Calculated properties

Calculations on a neutral zinc-on-cadmium antisite defect (Zn(Cd)) (site 1 of 2) in CdZn₂Te₃ (Cm) (36-site supercell, all Δμ = 0 relative to the elemental phases) with RPBE (remark: doubtful: it includes the strain energy of another functional's geometry) yield a defect formation energy of -0.09 eV.
With PBEsol, we obtain for a neutral gallium-on-selenium antisite defect (Ga(Se)) (3-fold site) in lacunar spinel GaTa₄Se₈ (periodic cell with 26 atoms) an electronic DOS in a window of about ±0.4 eV centered on the Fermi energy of 0.389 states/eV per atom.
Calculations on rock-salt AgCl (Fm3̄m) with r2SCAN yield a relative permittivity ε_r (electronic contribution, averaged over directions) of 4.526, a directionally averaged long-wavelength refractive index of 2.127 and a n_e − n_o of 0.000. When it is measured, the electronic permittivity is 4 (square of refractive index) and the refractive index is 2.002 (high-frequency electronic limit, n infinity).
With PBE+D3(BJ), we obtain for a 2D sheet of NbWS₃Se (Cm) (1-layer) an electronic DOS in a window of about ±0.2 eV centered on the Fermi energy of 0.471 states/eV per atom.
With r2SCAN+rVV10, we obtain for a (101̄0)-oriented surface of ThNiIn (P6̄2m) (6.3-Å-thick slab) a work function Φ of 3.09 eV.
Calculations on a (112̄0)-oriented surface of Ga₂GeTe (R3m) (8.3-Å-thick slab) with LDA yield a surface energy of 0.60 J m⁻².
Calculations on substitutional silicon on the arsenic site (Si(As)) (site 2 of 2) in TiP-type ZrAs (1 out of 16) with r2SCAN yield an electronic DOS in a window of about ±0.4 eV centered on the Fermi energy of 0.350 states/eV per atom.
Calculations on substitutional copper on the nickel site (Cu(Ni)) in MnFeNi₂ (P4/mmm) (6.25% Cu substitution) with PBE yield an a of 2.617 Å, a unit-cell edge length c of 6.929 Å, an average of the 12 shortest interatomic distances from the doping site of 2.575 Å and a relative change in volume per atom of 0.152 %.